monoclinic Cu1 Ga1 O1 S1 (P21/c, No. 14) was studied in r²SCAN with HSE06 band edges, where its p-type doping limit above the VBM equals -0.38 eV and its EC − EF at the n-type dopability limit equals 0.49 eV.
A Co_{Mg} center in trigonal Ba1 Mg1 O8 Si2 Sr2 (P-3m1, No. 164) was studied in r²SCAN with HSE06 band edges (remark: further charges may be stable), where its (+/0) CTL above the VBM equals 1.59 eV, its (+/0) CTL below the CBM equals 5.07 eV, its (0/−) CTL above the VBM equals 4.58 eV and its (0/−) CTL below the CBM equals 2.08 eV.